First-principles data

crystal; space group; case; theory; electronic DOS in a window of about ±0.2 eV centered on the Fermi energy [states/eV per atom]
Ni3TiSiGe; No. 187; P = 4 GPa; DFT (r2SCAN); 0.650